Simulation summary

[GGA-PBE] In4AuSb5 (Cm, monoclinic): mean bond length between the Au site and its 4 nearest neighbours = 2.692 Å